Calculated properties

crystal & space group & system & method & remark & result \\
\hline
β-gallium(III) oxide & C2/m & vanadium incorporated on the gallium sublattice, on Ga bonded to 6 O at 2.00 Å on average, magnetization 0 μB per cell at charge +2 and 1 μB per cell at charge +1, not the lowest-energy form at charge +2 & r²SCAN & - & mass-weighted displacement ΔQ between the charge states (+2/+1) 2.28 amu^½ Å; largest displacement of an atom between the charge states (+2/+1) 0.12 Å \\
amorphous In-Ga-Zn oxide (In:Ga:Zn = 10:1:1) & - & O atom (bonded to 4 In; 3.98 Å from the defect) at interstitial H (charge -1; as H on metal; nearest metals Zn at 1.8 Å, In at 1.9 Å, In at 2.9 Å, In at 3.3 Å and In at 3.4 Å) & HSE06 on r2SCAN geometries & such values missed their lab check; a learned potential made the glass; the structure isn't a minimum in HSE06; usually not the lowest form at this charge; the sign means little, as η is near 1 & quadrupole coupling C_Q of ¹⁷O 1.69 MHz \\
O vacancy near the SiO₂ interface on the polar faces of 4H-SiC (model 3) & - & 4H-SiC(0001̄)/a-SiO₂, C face, interface 2, 5.2 Å into a-SiO₂, site coordinated by 2 Si & HISS & one site in one model; shallow levels aren't counted & stable charge with the Fermi level at the VBM of 4H-SiC 2 e; stable charge with the Fermi level at the CBM of 4H-SiC 0.00 e \\
AlN(101̄0) with OH singly capping each uppermost Al and H singly capping each uppermost N, 6.5 OH per nm² of which are substituted by Br & - & reaction OH(surface) + HBr(g) → Br(surface) + H2O(g), lateral cell area of 0.93 nm² & RPBE//r2SCAN+rVV10 & not checked against measurements; the starting surface has a lower form & mean reaction energy (from zero up to this coverage) 0.28 eV; mean reaction energy (from 4.3 per nm² up to this coverage) 0.61 eV \\
α-cristobalite SiO₂(101) with a single-silanol surface concentration of 4.9 × 10¹⁴ cm⁻² & - & reaction Al-O-H* + ZrCl4 → Al-O-ZrCl3* + HCl (next cycle's ligand exchange; following O-H* + AlMe3 → O-AlMe2* + CH4 and then O-AlMe2* + H2O → O-AlMe(OH)* + CH4 and then O-AlMe(OH)* + H2O → O-Al(OH)2* + CH4; the grafted Al is bonded to one O and one OH of the surface), periodic cell with a 1.63 nm² cross section & r2SCAN+rVV10 & the starting surface has a lower form & H-Cl distance at the transition state (a bond that the reaction forms) 1.36 Å; Zr-O distance at the transition state (a bond that the reaction forms) 1.96 Å; O-H distance at the transition state (a bond that the reaction breaks) 1.61 Å; Zr-Cl distance at the transition state (a bond that the reaction breaks) 2.75 Å \\
monoclinic ZrO2 & P21/c & Cl on O's site next to N on O's site, charge -1, spin 1/2, on the O site with 4 Zr at a mean 2.21 Å and the O site with 3 Zr at a mean 2.09 Å, about C1 symmetry, nucleus: O with 4 Zr at 2.15 to 2.28 Å, 3.75 Å from the atom with the most spin & DD-PBE0 on HSE06 geometries & - & isotropic ¹⁷O hyperfine coupling a -0.62 MHz; axial ¹⁷O hyperfine coupling b (A∥ = a + 2b) -2.46 MHz; net spin on the atom (in its Voronoi cell) 0.024 electrons \\
H₂* dissociation to 2 H* on IrAl(110) (Al/Ir termination, 4.9 I/nm² precoverage) & - & simulation cell of 1.02 nm² in the surface plane & rev-vdW-DF2 & this method missed its lab check on clean surfaces' barriers; the clean surface's value is doubtful; it binds differently on the clean surface & energy of the transition state less that on the clean surface, both relative to the gas 0.95 eV \\
atomic O adsorbed on Rh(111) precovered with 6.0 P per nm² & - & 1.01 nm² cell & optB88-vdW//rev-vdW-DF2 & the same calculation in rev-vdW-DF2 missed its lab check on clean surfaces & formation energy (against H2O(g) and H2(g)) -0.07 eV; change in adsorption energy from the clean surface (positive if weaker) -0.23 eV \\